CuAu-ordered GaAlAs2 in P-4m2 | HSE06 hybrid DFT | BTE-calculated κ_latt in the direction of easiest heat flow at 300 K (DFT-HSE06) 44.98 W/(m·K)
ZnInGaSe₄ in I-4, #82, temperature: 300 | HSE06 hybrid DFT | BTE-calculated κ_latt in the direction of easiest heat flow at 300 K (DFT-HSE06) 7.00 W/(m·K) | Tr(κL)/3 of the isotope-pure crystal at 300 K from the phonon Boltzmann equation with HSE06 6.67 W/(m·K) | relative weight of the four-phonon channel in the scattering of phonons that carry heat, from HSE06-based Boltzmann transport at 300 K 8.3 % | phonon mean free path at 50% cumulative lattice thermal conductivity at 300 K (BTE, HSE06) 99.5 nm | a-axis lattice thermal conductivity at 300 K (BTE, HSE06) 6.29 W/(m·K) | bb component of the lattice thermal conductivity tensor at 300 K (BTE with HSE06 force constants) 6.29 W/(m·K)
spinel Sn₃N₄ in Fd-3m, #227, temperature: 300 | HSE06 hybrid DFT | BTE-calculated κ_latt in the direction of easiest heat flow at 300 K (DFT-HSE06) 45.16 W/(m·K) | Tr(κL)/3 of the isotope-pure crystal at 300 K from the phonon Boltzmann equation with HSE06 48.12 W/(m·K) | relative weight of the four-phonon channel in the scattering of phonons that carry heat, from HSE06-based Boltzmann transport at 300 K 2.3 % | phonon mean free path at 50% cumulative lattice thermal conductivity at 300 K (BTE, HSE06) 352.7 nm | a-axis lattice thermal conductivity at 300 K (BTE, HSE06) 45.16 W/(m·K) | bb component of the lattice thermal conductivity tensor at 300 K (BTE with HSE06 force constants) 45.16 W/(m·K)
InAlSe₂ in I4/mcm, #140, temperature: 300 | HSE06 hybrid DFT (remark: without scattering by electrons) | BTE-calculated κ_latt in the direction of easiest heat flow at 300 K (DFT-HSE06) 3.47 W/(m·K) | Tr(κL)/3 of the isotope-pure crystal at 300 K from the phonon Boltzmann equation with HSE06 1.50 W/(m·K) | a-axis lattice thermal conductivity at 300 K (BTE, HSE06) 0.50 W/(m·K) | bb component of the lattice thermal conductivity tensor at 300 K (BTE with HSE06 force constants) 0.50 W/(m·K) | HSE06 lattice thermal conductivity κ_lat in the c direction at 300 K from the phonon Boltzmann equation 3.47 W/(m·K)
Ga₄GeSb₂Te in I-4, #82, temperature: 300, grain: 20 | HSE06 hybrid DFT | BTE-calculated κ_latt in the direction of easiest heat flow at 300 K (DFT-HSE06) 13.56 W/(m·K) | Tr(κL)/3 of the isotope-pure crystal at 300 K from the phonon Boltzmann equation with HSE06 13.26 W/(m·K) | relative weight of the four-phonon channel in the scattering of phonons that carry heat, from HSE06-based Boltzmann transport at 300 K 9.4 % | phonon mean free path at 50% cumulative lattice thermal conductivity at 300 K (BTE, HSE06) 131.7 nm | a-axis lattice thermal conductivity at 300 K (BTE, HSE06) 13.56 W/(m·K) | bb component of the lattice thermal conductivity tensor at 300 K (BTE with HSE06 force constants) 13.56 W/(m·K)
spinel Ni₂GeO₄, temperature: 300 | HSE06 hybrid DFT (remark: without scattering by spins) | BTE-calculated κ_latt in the direction of easiest heat flow at 300 K (DFT-HSE06) 34.67 W/(m·K) | Tr(κL)/3 of the isotope-pure crystal at 300 K from the phonon Boltzmann equation with HSE06 35.74 W/(m·K) | a-axis lattice thermal conductivity at 300 K (BTE, HSE06) 34.67 W/(m·K) | bb component of the lattice thermal conductivity tensor at 300 K (BTE with HSE06 force constants) 34.67 W/(m·K) | HSE06 lattice thermal conductivity κ_lat in the c direction at 300 K from the phonon Boltzmann equation 34.67 W/(m·K)
GaAlAsP in R3m, temperature: 300 | HSE06 hybrid DFT | BTE-calculated κ_latt in the direction of easiest heat flow at 300 K (DFT-HSE06) 52.16 W/(m·K) | Tr(κL)/3 of the isotope-pure crystal at 300 K from the phonon Boltzmann equation with HSE06 48.87 W/(m·K) | relative weight of the four-phonon channel in the scattering of phonons that carry heat, from HSE06-based Boltzmann transport at 300 K 8.3 % | phonon mean free path at 50% cumulative lattice thermal conductivity at 300 K (BTE, HSE06) 195.8 nm | a-axis lattice thermal conductivity at 300 K (BTE, HSE06) 52.16 W/(m·K) | bb component of the lattice thermal conductivity tensor at 300 K (BTE with HSE06 force constants) 52.16 W/(m·K)
CuGa5Se8 in P-42m | HSE06 hybrid DFT | BTE-calculated κ_latt in the direction of easiest heat flow at 300 K (DFT-HSE06) 7.01 W/(m·K)
Bi₂GeO₅ in Cmc2₁, #36 | HSE06 hybrid DFT | BTE-calculated κ_latt in the direction of easiest heat flow at 300 K (DFT-HSE06) 1.69 W/(m·K)
ZnSc2O4 in Fd-3m, temperature: 300 | HSE06 hybrid DFT | BTE-calculated κ_latt in the direction of easiest heat flow at 300 K (DFT-HSE06) 15.17 W/(m·K) | Tr(κL)/3 of the isotope-pure crystal at 300 K from the phonon Boltzmann equation with HSE06 15.33 W/(m·K) | relative weight of the four-phonon channel in the scattering of phonons that carry heat, from HSE06-based Boltzmann transport at 300 K 5.3 % | phonon mean free path at 50% cumulative lattice thermal conductivity at 300 K (BTE, HSE06) 82.6 nm | a-axis lattice thermal conductivity at 300 K (BTE, HSE06) 15.17 W/(m·K) | bb component of the lattice thermal conductivity tensor at 300 K (BTE with HSE06 force constants) 15.17 W/(m·K)
BeSiAsP in Cc, #9, temperature: 300 | HSE06 hybrid DFT | BTE-calculated κ_latt in the direction of easiest heat flow at 300 K (DFT-HSE06) 88.52 W/(m·K) | Tr(κL)/3 of the isotope-pure crystal at 300 K from the phonon Boltzmann equation with HSE06 84.96 W/(m·K) | relative weight of the four-phonon channel in the scattering of phonons that carry heat, from HSE06-based Boltzmann transport at 300 K 5.0 % | phonon mean free path at 50% cumulative lattice thermal conductivity at 300 K (BTE, HSE06) 617.4 nm | a-axis lattice thermal conductivity at 300 K (BTE, HSE06) 82.69 W/(m·K) | bb component of the lattice thermal conductivity tensor at 300 K (BTE with HSE06 force constants) 82.78 W/(m·K)
wadsleyite (Mg₂SiO₄) in Imma, #74, temperature: 300 | HSE06 hybrid DFT | BTE-calculated κ_latt in the direction of easiest heat flow at 300 K (DFT-HSE06) 22.09 W/(m·K) | Tr(κL)/3 of the isotope-pure crystal at 300 K from the phonon Boltzmann equation with HSE06 18.46 W/(m·K) | relative weight of the four-phonon channel in the scattering of phonons that carry heat, from HSE06-based Boltzmann transport at 300 K 3.7 % | phonon mean free path at 50% cumulative lattice thermal conductivity at 300 K (BTE, HSE06) 64.0 nm | a-axis lattice thermal conductivity at 300 K (BTE, HSE06) 22.09 W/(m·K) | bb component of the lattice thermal conductivity tensor at 300 K (BTE with HSE06 force constants) 16.62 W/(m·K) [measured: Mg2SiO4 (forsterite, Pnma): thermal conductivity 3 W/(m K) (ceramic, approximate typical value)]